DFT results

According to PBEsol ΔSCF on r²SCAN+rVV10 geometries, a C atom (in a molecule with no bond to the surface; bonded to 2 H, C and Ru) of intact adsorbed RuCpEt(CO)2 on α-cristobalite SiO2(101) slab with single (Q3) silanols at a coverage of 4.9 nm⁻² (adsorbed at a surface density of 0.61 × 10¹⁴ per cm²) (remark: its lab check passed, but had no case like this) has a C 1s core-level binding energy (CLBE, from the surface's pre-adsorption vacuum level, aligned to one measured peak) of 289.81 eV.
At the r²SCAN ΔSCF on r²SCAN+rVV10 geometries level, a C atom (in a molecule with no bond to the surface; bonded to H, 2 C and Ru; one of 8 alike) of intact adsorbed Ru(EtCp)2 on (-111)-oriented monoclinic HfO2 after surface hydroxylation (2.3 × 10¹⁴ terminal and 2.3 × 10¹⁴ bridging OH groups/cm²) (adsorbed at a surface density of 0.76 × 10¹⁴ per cm²) (remark: its lab check passed, but had no case like this) shows a C 1s core-level binding energy (CLBE, from the surface's pre-adsorption vacuum level, aligned to one measured peak) of 289.54 eV.
At the PBEsol ΔSCF on r²SCAN+rVV10 geometries level, a C atom (in C2H6N; bonded to 3 H and N; C-N 1.42 Å) of reacted HfCp(NMe2)3 (split into C9H17HfN2 (on Al and N) and C2H6N (on Al)) on bare AlN (10-10) substrate (adsorbed at a surface density of 0.59 × 10¹⁴ per cm²) (remark: its lab check passed, but had no case like this; other products may be lower) shows a C 1s core-level binding energy (CLBE, from the surface's pre-adsorption vacuum level, aligned to one measured peak) of 290.42 eV.
At the r²SCAN ΔSCF on r²SCAN+rVV10 geometries level, a C atom (in a molecule with no bond to the surface; bonded to 2 H, N and C; one of 4 alike) of intact adsorbed Hf(NEtMe)4 on hydroxyl-covered (0001) face of alpha-Al2O3 bearing 15.3 bridged OH groups per square nanometre (adsorbed at a surface density of 0.73 × 10¹⁴ per cm²) (remark: its lab check passed, but had no case like this) shows a C 1s core-level binding energy (CLBE, from the surface's pre-adsorption vacuum level, aligned to one measured peak) of 290.09 eV.